Simulation summary

With GAM, we obtain for SrTe₃ (No. 113) an elastic constant C13 of 5.37 GPa, an elastic constant C33 of 31.14 GPa, an elastic constant C44 of 3.96 GPa, a Poisson's ratio (Hill average) of 0.323, a longitudinal speed of sound in a polycrystal of 2.309 km/s and a transverse speed of sound in a polycrystal of 1.181 km/s.
Calculations on V₄Fe₂NiPtSn₄ (No. 82) with r²SCAN yield an elastic constant C13 of 111.3 GPa, an elastic constant C33 of 260.3 GPa, an elastic constant C44 of 46.10 GPa, a Poisson's ratio (Hill average) of 0.353, a longitudinal speed of sound in a polycrystal of 5.175 km/s and a transverse speed of sound in a polycrystal of 2.466 km/s.
Calculations on AlCoNi₂C (No. 123) with PBEsol yield an elastic constant C13 of 127.3 GPa, an elastic constant C33 of 457.8 GPa, an elastic constant C44 of 62.49 GPa, a largest spin moment on one atom of 0.449 μB, a Poisson's ratio (Hill average) of 0.333 and a longitudinal speed of sound in a polycrystal of 7.053 km/s.
Calculations on TaAg (No. 123) with HSE12s yield an elastic constant C13 of 122.7 GPa, an elastic constant C33 of 219.6 GPa, an elastic constant C44 of 95.55 GPa, a Poisson's ratio (Hill average) of 0.364, a longitudinal speed of sound in a polycrystal of 4.051 km/s and a transverse speed of sound in a polycrystal of 1.873 km/s.
Calculations on MgTiBr6 (R-3) with WC yield an elastic constant C13 of 19.59 GPa, an elastic constant C33 of 62.51 GPa, an elastic constant C44 of 20.87 GPa, a Poisson's ratio (Hill average) of 0.240, a longitudinal speed of sound in a polycrystal of 3.540 km/s and a transverse speed of sound in a polycrystal of 2.070 km/s.
Calculations on PbWO4 (I41/amd) with vdW-DF2 yield an elastic constant C13 of 45.18 GPa, an elastic constant C33 of 116.4 GPa, an elastic constant C44 of 14.37 GPa, a Poisson's ratio (Hill average) of 0.388, a longitudinal speed of sound in a polycrystal of 3.497 km/s and a transverse speed of sound in a polycrystal of 1.497 km/s.
With PBEsol, we obtain for AgCd₂AlSe₄ (No. 121) an elastic constant C13 of 49.86 GPa, an elastic constant C33 of 67.11 GPa, an elastic constant C44 of 23.16 GPa, a Poisson's ratio (Hill average) of 0.366, a longitudinal speed of sound in a polycrystal of 3.833 km/s and a transverse speed of sound in a polycrystal of 1.764 km/s.
With LDA, we obtain for AuAlTe₂ (No. 122) an elastic constant C13 of 54.57 GPa, an elastic constant C33 of 75.17 GPa, an elastic constant C44 of 24.96 GPa, a Poisson's ratio (Hill average) of 0.366, a longitudinal speed of sound in a polycrystal of 3.564 km/s and a transverse speed of sound in a polycrystal of 1.639 km/s.
With PBEsol, we obtain for NbNi₄ (No. 166) an elastic constant C13 of 125.6 GPa, an elastic constant C33 of 376.9 GPa, an elastic constant C44 of 74.02 GPa, a largest spin moment on one atom of 0.606 μB, a Poisson's ratio (Hill average) of 0.370 and a longitudinal speed of sound in a polycrystal of 5.492 km/s.
With PBEsol, we obtain for Zr2CoNiPb2 (P-4m2) an elastic constant C13 of 75.67 GPa, an elastic constant C33 of 222.4 GPa, an elastic constant C44 of 38.61 GPa, a largest spin moment on one atom of 0.496 μB, a Poisson's ratio (Hill average) of 0.323 and a longitudinal speed of sound in a polycrystal of 4.335 km/s.
Calculations on HgZn₅S₅Se (No. 156) with PBEsol yield an elastic constant C13 of 46.23 GPa, an elastic constant C33 of 140.8 GPa, an elastic constant C44 of 24.06 GPa, a median energy of the optical transitions of 5.578 eV, a Poisson's ratio (Hill average) of 0.326 and a longitudinal speed of sound in a polycrystal of 4.631 km/s.
With PBEsol, we obtain for KTl₂TaSe₄ (No. 121) an elastic constant C13 of 9.26 GPa, an elastic constant C33 of 33.19 GPa, an elastic constant C44 of 2.13 GPa and a Poisson's ratio (Hill average) of 0.380.
Calculations on VAg₆In (No. 123) with r²SCAN (remark: not the ground state) yield an elastic constant C13 of 91.60 GPa, an elastic constant C33 of 105.1 GPa, an elastic constant C44 of 51.35 GPa, a largest spin moment on one atom of 2.894 μB, a Poisson's ratio (Hill average) of 0.377 and a longitudinal speed of sound in a polycrystal of 3.717 km/s.
Calculations on CaTiN2O8 (P-3) with PBEsol yield an elastic constant C13 of 48.69 GPa, an elastic constant C33 of 108.7 GPa, an elastic constant C44 of 39.95 GPa, a Poisson's ratio (Hill average) of 0.249, a longitudinal speed of sound in a polycrystal of 6.330 km/s and a transverse speed of sound in a polycrystal of 3.662 km/s.
With PBEsol, we obtain for TaFeAs (No. 189) an elastic constant C13 of 186.4 GPa, an elastic constant C33 of 348.7 GPa, an elastic constant C44 of 106.9 GPa, a largest spin moment on one atom of 0.467 μB, a Poisson's ratio (Hill average) of 0.320 and a longitudinal speed of sound in a polycrystal of 5.429 km/s.
Calculations on VW3Se7Te (P3m1) with rVV10 yield an elastic constant C13 of 13.57 GPa, an elastic constant C33 of 54.87 GPa, an elastic constant C44 of 12.71 GPa, a largest spin moment on one atom of 0.818 μB and a Poisson's ratio (Hill average) of 0.246.
With BLYP, we obtain for RbCdCl₂Br (No. 123) an elastic constant C13 of 15.04 GPa, an elastic constant C33 of 43.53 GPa, an elastic constant C44 of 8.88 GPa, a Poisson's ratio (Hill average) of 0.306, a longitudinal speed of sound in a polycrystal of 3.427 km/s and a transverse speed of sound in a polycrystal of 1.813 km/s.
Calculations on ordered Mg₀.₂₅Cd₀.₅Hg₀.₂₅S (No. 121) with PBEsol yield an elastic constant C13 of 54.12 GPa, an elastic constant C33 of 73.77 GPa, an elastic constant C44 of 25.47 GPa, a median energy of the optical transitions of 5.403 eV, a Poisson's ratio (Hill average) of 0.371 and a longitudinal speed of sound in a polycrystal of 4.103 km/s.
Calculations on CrFe₅Si₂ (No. 139) with PBEsol (remark: doubtful) yield an elastic constant C13 of 236.2 GPa, an elastic constant C33 of 341.2 GPa, an elastic constant C44 of 196.5 GPa, a largest spin moment on one atom of 2.308 μB, a Poisson's ratio (Hill average) of 0.292 and a longitudinal speed of sound in a polycrystal of 7.248 km/s.
Calculations on ordered Ga₁.₅Al₁.₅P₂N (No. 156) with r²SCAN yield an elastic constant C13 of 54.32 GPa, an elastic constant C33 of 246.9 GPa, an elastic constant C44 of 52.54 GPa, a Poisson's ratio (Hill average) of 0.265, a Vickers hardness (empirical estimate) of 9.096 GPa and a longitudinal speed of sound in a polycrystal of 7.214 km/s.
Calculations on Rh₂Au (No. 164) with r²SCAN (remark: doubtful) yield an elastic constant C13 of 146.1 GPa.
With WC, we obtain for CaAgSe₂ (No. 123) an elastic constant C13 of 20.95 GPa, an elastic constant C33 of 154.0 GPa, an elastic constant C44 of 6.57 GPa and a Poisson's ratio (Hill average) of 0.349.
Calculations on Fe₃GaIn₂ (No. 123) with LDA (remark: doubtful: it relaxed to a cell whose proportions differ from the given one's by over 8%) yield an elastic constant C13 of 127.1 GPa, an elastic constant C33 of 151.8 GPa, an elastic constant C44 of 99.87 GPa, a largest spin moment on one atom of 1.806 μB, a magnetocrystalline anisotropy (positive for an easy axis) of -0.138 meV/atom and a magnetocrystalline anisotropy per volume (positive for an easy axis) of -1.638 MJ/m³.
With PBEsol, we obtain for Ni₉ZnBi₂ (No. 123) (on the lattice of Ni9ZnSb2) an elastic constant C13 of 187.3 GPa, an elastic constant C33 of 285.9 GPa, an elastic constant C44 of 110.0 GPa, a largest spin moment on one atom of 0.196 μB, a Poisson's ratio (Hill average) of 0.330 and a longitudinal speed of sound in a polycrystal of 5.376 km/s.